Q: What does RPBE//r2SCAN+rVV10 give for the reaction H2S(g) → SH* + H* (dissociative adsorption) at the two atoms of one dimer (bare Si and bare Si) on clean Si(001)-2x1 (2.36 nm² cell) (remark: not checked against measurements)?
A: The precursor-state adsorption energy before reaction (negative = bound) is -0.50 eV and the product energy referenced to the separated reactants is -2.02 eV.

Q: What does HSE06-D3(BJ)//r2SCAN+rVV10 give for the reaction Hf-O-H* + Sn(NMe2)4 → Hf-O-Sn(NMe2)3* + HNMe2 (next cycle's ligand exchange; following O-H* + HfCl4 → O-HfCl3* + HCl and then O-HfCl3* + H2O → O-HfCl2(OH)* + HCl and then O-HfCl2(OH)* + H2O → O-HfCl(OH)2* + HCl and then O-HfCl(OH)2* + H2O → O-Hf(OH)3* + HCl; the grafted Hf is bonded to one O and one OH of the surface) on hydroxylated α-cristobalite SiO2(101) with 4.9 single silanols per nm² (1.63 nm² cell) (remark: not checked against measurements)?
A: The precursor-state adsorption energy before reaction (negative = bound) is -1.49 eV, the ΔE_rxn from the separated reactants to the separated products is -1.02 eV, the energy of reaction from isolated reactants to isolated products, at the best site identified is -1.38 eV, the ΔE_rxn from the separated reactants to the adsorbed products, prior to desorption is -2.16 eV and the product desorption energy is 1.14 eV.

Task: estimate the RPBE//r2SCAN+rVV10 result for the etch step F2(g) → F (on a further Ge and a further Ge) + F (on its neighbour Si), with the surface's Ge-Ge parted (the first reaction of F2 near the Ge-Si back bond of (*Si)2GeF2; once the site has reacted with 1 F2) on Si0.5Ge0.5(100)-(2×1) slab with every dimer atom bonded to a single F (at a site where one Ge atom starts bonded to F at 1.72, F at 1.77, Si at 2.39, Si at 2.40 Å, 1.22 nm² cell) (remark: not checked against measurements; one random arrangement of the alloy).
Answer: adsorption energy of the unreacted molecule (negative = exothermic) 0.18 eV and energy of reaction, separated reactants to product -4.48 eV

Task: estimate the ωB97M-V//r2SCAN+rVV10 result for the etch step *HfBr + HBr(g) → *HfBr-Br + H (on 1 O) (HBr splitting its H-Br bond; once the site has reacted with 1 HBr) on bare amorphous HfO2 (1.19 nm² cell) (remark: not checked against measurements; one patch of a glass that a learned potential made).
Answer: adsorption energy of the unreacted molecule (negative = exothermic) -0.68 eV